## MgRhAg [P3m1]
DFT (r2SCAN) results
resistivity times mean free path along worst axis: 16.1 ×10⁻¹⁶ Ω m²

## Ca3In2 [C2/c]
DFT (r2SCAN) results
resistivity times mean free path along worst axis: 34.7 ×10⁻¹⁶ Ω m²

## Hf5N5O2 [Cm]
DFT (r2SCAN) results
resistivity times mean free path along worst axis: 121 ×10⁻¹⁶ Ω m²

## Sc2Cu2Ga [Immm]
DFT (r2SCAN) results
resistivity times mean free path along worst axis: 15.0 ×10⁻¹⁶ Ω m²
spin polarisation of current: 1 %

## Al2PtY [Pnma]
DFT (r2SCAN) results
resistivity times mean free path along worst axis: 50.0 ×10⁻¹⁶ Ω m²

## C6Hf5Ti [C2/m]
DFT (r2SCAN) results
resistivity times mean free path along worst axis: 28.1 ×10⁻¹⁶ Ω m²

## Ir3K2NpO12 [R-3m]
DFT (r2SCAN) results
resistivity times mean free path along worst axis: 297 ×10⁻¹⁶ Ω m²
spin polarisation of current: -16 %

## Al2Au6Ge [C2/m]
DFT (r2SCAN) results
resistivity times mean free path along worst axis: 20.8 ×10⁻¹⁶ Ω m²

## AlCuTi6 [P-6m2]
DFT (r2SCAN) results
resistivity times mean free path along worst axis: 39.2 ×10⁻¹⁶ Ω m²

## La2IrCu3Ga4 [P-4m2]
DFT (r2SCAN) results
resistivity times mean free path along worst axis: 31.2 ×10⁻¹⁶ Ω m²

## InS4Y8 [I4/m]
r2SCAN+rVV10 results
resistivity times mean free path along worst axis: 50.2 ×10⁻¹⁶ Ω m²

## AlGe3Y3 [Cmcm]
DFT (r2SCAN) results
resistivity times mean free path along worst axis: 30.7 ×10⁻¹⁶ Ω m²

## NiPd3V2 [Pmm2]
DFT (r2SCAN) results
resistivity times mean free path along worst axis: 24.1 ×10⁻¹⁶ Ω m²

## low-temperature Al11Mn4
DFT (r2SCAN) results
resistivity times mean free path along worst axis: 44.0 ×10⁻¹⁶ Ω m²
spin polarisation of current: 2 %

## PdScSn2 [I4/mmm]
DFT (r2SCAN) results
resistivity times mean free path along worst axis: 17.1 ×10⁻¹⁶ Ω m²

## Cu5Ge3Sr2 [Ibam]
DFT (r2SCAN) results
resistivity times mean free path along worst axis: 26.4 ×10⁻¹⁶ Ω m²

## Ag3Al5Ba2 [Ibam]
DFT (r2SCAN) results
resistivity times mean free path along worst axis: 30.9 ×10⁻¹⁶ Ω m²

## MnFe6Ga6 [Immm]
DFT (r2SCAN) results
resistivity times mean free path along worst axis: 25.2 ×10⁻¹⁶ Ω m²
spin polarisation of current: 78 %

## Y2Co3Si [R-3m]
DFT (r2SCAN) results
resistivity times mean free path along worst axis: 24.5 ×10⁻¹⁶ Ω m²
spin polarisation of current: 75 %

## La4RhGe [C2/c]
DFT (r2SCAN) results
resistivity times mean free path along worst axis: 44.6 ×10⁻¹⁶ Ω m²

## Ca2Rh2In3Sn [Cm]
DFT (r2SCAN) results
resistivity times mean free path along worst axis: 24.6 ×10⁻¹⁶ Ω m²

## InLi4Rh [P21/m]
DFT (r2SCAN) results
resistivity times mean free path along worst axis: 33.1 ×10⁻¹⁶ Ω m²

## Br3FPd [C2/m]
DFT (r2SCAN) results
resistivity times mean free path along worst axis: 113 ×10⁻¹⁶ Ω m²

## CaGeIn2 [P4/mmm]
DFT (r2SCAN) results
resistivity times mean free path along worst axis: 10.4 ×10⁻¹⁶ Ω m²